Calculated properties

We ran PBE+D3(BJ) on monoclinic Re$_2$WTaTe$_8$ in No. 6 and found that its theoretical energy band gap is 0.00 eV.
We ran revPBE+D3(BJ) on monoclinic Zn3SSeTe in #8 (uniaxial [010] strain of -2.4%, laterally clamped) and found that its theoretical minimum direct band gap is 1.319 eV.
We ran DFT-HSE06 on In2V2O3S3 in C2 (spins alternating (100) planes) and found that its largest atomic spin magnetic moment is 1.414 μB.
We ran DFT-PBE on cubic Dy$_3$Co$_4$Al$_4$ in No. 217 and found that its volume is 17.6 Å3/atom.